Calculated properties

- PdNiPtSi2 (Pmc2_1), biaxially strained by -1.2% in the (100) plane: HSE06 calculated E_gap 0.0 eV
- TbPtAs (F-43m): optPBE-vdW DOS near EF (about ±0.4 eV) 1.648 states/eV per atom, spin polarisation of the electronic states near the Fermi level -94.79 %, largest atomic spin magnetic moment 5.779 Bohr magnetons
- Ba3SrPd4Te4 (C2), +1.5% biaxial strain in (010), no Poisson relaxation: HSE06 calculated direct band gap 0.771 eV
- CaAgBi (P63mc), at 4 GPa: HSE06 calculated E_gap 0.2 eV
- LaGeO2Br (I4mm): revTPSS V/N 18 Å3/atom
- HgMg2S2Te (P3m1), uniaxial [0001] strain of +1%: LDA V/N 26 Å3/atom
- Y2TaN3O (Immm): HSE06 E_f -1.8 eV per atom
- Mg2Hg2ZnTe5 (R3m), R3m order with 0% unlike pairs: OFR2 calculated E_gap 0.3 eV
- NaCrSe2 (P-3m1): optPBE-vdW largest atomic spin magnetic moment 2.998 Bohr magnetons, MCA energy (positive for easy-axis anisotropy) 0.007 meV atom⁻¹, volumetric magnetocrystalline anisotropy Kmc (positive for easy axis, negative for easy plane) 0.052 MJ/m³, μ_orb of the most magnetic element 0.003 Bohr magnetons [measured: NaCrSe2 (R-3m): ordered moment = 2.3 μB (for Cr, neutron diffraction)]
- Hf3IrCu2Al3 (P-62m), at 12 GPa: r2SCAN-L DOS near EF (about ±0.2 eV) 0.619 states/eV per atom
- C6H3Cl3 (C2/c), -1.6% biaxial strain in the (001) plane: G0W0+BSE lowest direct exciton binding energy 1.824 eV, n at 589 nm including e–h interaction 1.764
- MnAl2TiO6 (R3): AM05 (remark: not the ground state) net magnetic moment μ 0.5 μB per atom
- FePdNi (I4mm): AM05 net magnetic moment μ 1.3 μB per atom
- W3GaC2 (P6_3/mmc), biaxially strained by -1.6% in the (0001) plane: PET-MAD-S 1.6 (machine-learned potential) V/N 12 Å3/atom
- NbRuSi (Pnma): PBEsol calculated E_gap 0.0 eV [measured: NbRuSi (TiFeSi type, oI36, Ima2): band gap = 0 eV (a metal, no gap)]
- Co3PdNi4 (C2/m): EAM (force field) V/N 12 Å3/atom
- LaY2Co4Pb2 (C2/m): PBEsol (remark: doubtful: the average over energy may be far from the value at the Fermi level itself, and can even change the other way) DOS near EF (about ±0.2 eV) 0.925 states/eV per atom
- NbVBr6 (Fm-3m): r2SCAN lattice parameter a 10.36 Å, ρ_calc 3.722 g/cm3, average nearest-neighbor distance 2.568 Å, minimum first-shell distance around V 2.619 Å, largest V–ligand distance in the first coordination shell 2.619 Å
- Mn3Hg3S4Te2 (P3m1), lattice parameters set to Zn3Hg3S4Te2 values: PBEsol calculated E_gap 0.0 eV
- LiMgLa2Ru2Si4 (C222), +1.5% biaxial strain in the (001) plane: PBEsol DOS near EF (about ±0.2 eV) 0.773 states/eV per atom, E(ε) − E(0) 4.706 meV atom⁻¹, ⟨σ∥⟩ (tension positive) 2.765 GPa
- TaFePt2 (I4/mmm), parallel spin alignment: r2SCAN net magnetic moment μ 0.6 μB per atom
- CrRuP (Pnma), at 7.5 GPa: r2SCAN threshold energy for strong absorption (10 per micrometer) 1.004 eV, optical reflectivity at a wavelength of 589 nm 54.70 %, optical constant n at 589 nm 4.896, k at 589 nm 2.910, optical constant n at 193 nm 1.934, k at 193 nm 2.008
- Pb5SSe4 (C2/m), +1% biaxial strain in the (001) plane: HSE06 V/N 29 Å3/atom
- Tl2LiMnH6 (P-3m1), at 6 GPa: PBEsol+DMFT long-time d-shell moment in the paramagnet (maximum over sites) 1.912 Bohr magnetons, maximum instantaneous local moment of a d shell 2.370 Bohr magnetons, m*/m_band 4.593
- AgCuCdSiTe4 (I-4), +0.8% biaxial strain in the (001) plane: HSE06 ε⊥ (normal to the (001) plane) -0.944 %
- CdMg7S6Se2 (P3m1), biaxially strained by +3% in the (0001) plane: HSEsol calculated direct band gap 3.237 eV
- Ca2NiN2 (C2/m), +1% uniaxial strain along [010]: HSE06 (remark: doubtful) calculated E_gap 0.7 eV
- C18H8N4Te2 (C2/m), biaxially strained by -1% in the (001) plane: r2SCAN+D3(BJ) largest N–ligand distance in the first coordination shell 1.364 Å, ε⊥ (normal to the (001) plane) 0.389 %
- La2MnFe3As4 (P-4m2): r2SCAN (remark: not the ground state) E_f -0.6 eV per atom
- In7P3AsSb3 (Imm2): OFR2 DOS near EF (about ±0.4 eV) 0.486 states/eV per atom
- Zr2SnSe6 (C2/m): r2SCAN+rVV10 hole effective mass mh* harmonically averaged over directions 0.461 m0
- K2AgRhCl6 (Fm-3m): PET-OMAD-S (machine-learned potential) V/N 24 Å3/atom